clean TiN (100) facet, tricarbonyl(2,3-dimethylbutadiene)ruthenium adsorbed on a full inhibitor layer of 3-hexyne (bound by hexyne → C6H9* + ½ H2; 2.8 per nm²), 1.78 nm² cell, gas at 10 Pa | transition-state theory on rev-vdW-DF2//r2SCAN+rVV10 (remark: not checked against measurements; its electronic state is in doubt; with estimated vibrations) | log10(θ) at adsorption-desorption equilibrium for the intact molecule, 250 °C, reactions ignored -11.3
W native oxide, modeled as a-WO₃ with 4.1 OH/nm², bis(2,4-dimethylpentadienyl)ruthenium adsorbed, 1.46 nm² cell, gas at 10 Pa | transition-state theory on HSE06-D3(BJ)//r2SCAN+rVV10 (remark: not checked against measurements; one patch of a glass that a learned potential made) | log10(θ) at adsorption-desorption equilibrium for the intact molecule, 250 °C, reactions ignored -3.2
amorphous Si₃N₄ with 4.3 NH₂ and 4.3 NH per 100 Å² of surface, tricarbonyl(trimethylenemethane)ruthenium adsorbed on a full inhibitor layer of trichloro(propyl)silane (bound by Si(nPr)Cl3 + H* → SiC3H7Cl2* + HCl; 2.6 per nm²), 1.16 nm² cell, gas at 10 Pa | transition-state theory on rev-vdW-DF2//r2SCAN+rVV10 (remark: not checked against measurements; one patch of a glass that a learned potential made; the slab has a lower form; with estimated vibrations) | log10(θ) at adsorption-desorption equilibrium for the intact molecule, 250 °C, reactions ignored -9.1
non-crystalline Al₂O₃ with 7.2 surface OH groups per square nanometer, butylsilane adsorbed, 1.11 nm² cell, gas at 10 Pa | transition-state theory on r2SCAN+rVV10 (remark: not checked against measurements; includes a surface proton's move; one patch of a glass that a learned potential made; the slab has a lower form) | log10(θ) at adsorption-desorption equilibrium for the intact molecule, 250 °C, reactions ignored -6.8
amorphous HfO2 with 6.7 OH per nm², 2,2,6,6-tetramethyl-3,5-heptanedione (enol) adsorbed, 2.39 nm² cell, gas at 10 Pa | transition-state theory on HSE06-D3(BJ)//r2SCAN+rVV10 (remark: not checked against measurements; one patch of a glass that a learned potential made) | log10(θ) at adsorption-desorption equilibrium for the intact molecule, 250 °C, reactions ignored 0.0
clean (110) facet of W, tetrakis(dimethylamido)zirconium adsorbed on a full inhibitor layer of aniline (bound by aniline → C6H6N* + ½ H2; 2.0 per nm²), less one molecule per cell,, 1.48 nm² cell, gas at 10 Pa | transition-state theory on optB88-vdW//r2SCAN+rVV10 (remark: not checked against measurements; with estimated vibrations) | log10(θ) at adsorption-desorption equilibrium for the intact molecule, 250 °C, reactions ignored 0.0
α-cristobalite SiO2(101) with 4.9 single silanols per nm², RuO4 adsorbed, 1.63 nm² cell, gas at 10 Pa | transition-state theory on ωB97M-V//r2SCAN+rVV10 (remark: not checked against measurements) | log10(θ) at adsorption-desorption equilibrium for the intact molecule, 250 °C, reactions ignored -7.9
Si₀.₅Ge₀.₅(100)-p(2×2) (bare surface, buckled dimers), methylsilane adsorbed, 1.22 nm² cell, gas at 10 Pa | transition-state theory on rev-vdW-DF2//r2SCAN+rVV10 (remark: not checked against measurements; one random arrangement of the alloy) | log10(θ) at adsorption-desorption equilibrium for the intact molecule, 250 °C, reactions ignored -7.2
clean (110) facet of Mo, bis(tert-butylimido)bis(dimethylamido)molybdenum adsorbed on a full inhibitor layer of butylphosphonic acid (bound by BuPO3H2 → PC4H10O3* + ½ H2; 5.9 per nm²), less one molecule per cell,, 1.54 nm² cell, gas at 10 Pa | transition-state theory on rev-vdW-DF2//r2SCAN+rVV10 (remark: not checked against measurements; the reference layer relaxed to a lower form; with estimated vibrations) | log10(θ) at adsorption-desorption equilibrium for the intact molecule, 250 °C, reactions ignored -11.3
clean (0001) facet of Ru, RuO4 adsorbed on a full inhibitor layer of (dimethylamino)trimethylsilane (bound by SiMe3(NMe2) → SiC5H14N* + ½ H2; 1.9 per nm²), less one molecule per cell,, 1.57 nm² cell, gas at 10 Pa | transition-state theory on r2SCAN+rVV10 (remark: not checked against measurements; with estimated vibrations) | log10(θ) at adsorption-desorption equilibrium for the intact molecule, 250 °C, reactions ignored 0.0
hydroxylated monoclinic ZrO₂(1̄11) facet bearing 4.5 bridging OH groups per square nanometer, tetrakis(ethylmethylamido)hafnium adsorbed, 1.33 nm² cell, gas at 10 Pa | transition-state theory on ωB97M-V//r2SCAN+rVV10 (remark: not checked against measurements; includes a rearrangement of the surface) | log10(θ) at adsorption-desorption equilibrium for the intact molecule, 250 °C, reactions ignored 0.0
bare Cu(111), HfCl4 adsorbed on a full inhibitor layer of acetylacetone (enol) (bound by Hacac → C5H7O2* + ½ H2; 2.7 per nm²), less one molecule per cell,, 1.48 nm² cell, gas at 10 Pa | transition-state theory on r2SCAN+rVV10 (remark: not checked against measurements; its electronic state is in doubt; the inhibitors move aside, over an unknown barrier; with estimated vibrations) | log10(θ) at adsorption-desorption equilibrium for the intact molecule, 250 °C, reactions ignored 0.0
wz-CoO(0001) with 5.7 bridging OH nm⁻², as a model of the native oxide on cobalt, bis(ethylcyclopentadienyl)ruthenium adsorbed on a full inhibitor layer of acetic acid (bound by AcOH + OH* → C2H3O2* + H2O; 5.7 per nm²), 1.40 nm² cell, gas at 10 Pa | transition-state theory on r2SCAN+rVV10 (remark: not checked against measurements; with estimated vibrations) | log10(θ) at adsorption-desorption equilibrium for the intact molecule, 250 °C, reactions ignored -9.0